Sc4GeSe3 (Cmmm) by LDA => density of states within about 0.2 eV of the Fermi energy 0.452 states/eV per atom
trigonal WSeTe (P3m1, #156) by HSE06 => density of states within about 0.2 eV of the Fermi energy 0.232 states/eV per atom
orthorhombic IrSi (Pmmn, #59) by r2SCAN => density of states within about 0.2 eV of the Fermi energy 0.408 states/eV per atom, average electron speed at the Fermi level 5.616 10⁵ m/s
tetragonal GaCu2Ag (P4/mmm, #123) by r2SCAN => density of states within about 0.2 eV of the Fermi energy 0.260 states/eV per atom, average electron speed at the Fermi level 11.02 10⁵ m/s, single-crystal elastic constant C11 193.7 GPa, single-crystal elastic constant C12 58.33 GPa, single-crystal elastic constant C13 129.5 GPa, single-crystal elastic constant C33 126.3 GPa